{"formula": "Ba3Lu2O7", "sg": "No. 139", "xc": "HSE06", "lowest optical phonon at the zone centre (negative if imaginary) [cm⁻¹]": 33.18}
{"formula": "AlN", "sg": "F-43m", "case": "+3% biaxial strain in the (001) plane", "xc": "WC", "calculated band gap [eV]": 2.88, "experiment": "unstrained AlN (zincblende, F-43m): band gap 5.4 eV (indirect)"}
{"formula": "CaZnSi", "sg": "No. 194", "xc": "r²SCAN", "volume [Å³ per atom]": 21.0}
{"formula": "Sr3Bi2Se4Te2", "sg": "No. 166", "xc": "rVV10", "bulk modulus [GPa]": 38}
{"formula": "TiVNb2N2", "sg": "No. 44", "xc": "PET-OMAD-S (machine-learned potential)", "bulk modulus [GPa]": 202}
{"formula": "LaAlPAs", "sg": "No. 160", "case": "cell parameters taken from TlAlPAs", "xc": "r²SCAN", "remark": "without LO-TO splitting", "highest zone-center phonon frequency [cm⁻¹]": 500}
{"formula": "Be4Se3O", "sg": "No. 38", "xc": "r²SCAN", "density [g/cm³]": 4.026, "mean distance to the nearest neighbour [Å]": 1.952, "lattice constant a [Å]": 3.463, "lattice constant b [Å]": 8.531, "lattice constant c [Å]": 8.068, "mean distance from the O site to its 4 nearest neighbours [Å]": 1.820}
{"formula": "SrBaNBr", "sg": "No. 166", "xc": "r²SCAN+D3(BJ)", "hole mass (harmonic mean over directions) [m_e]": 3.251}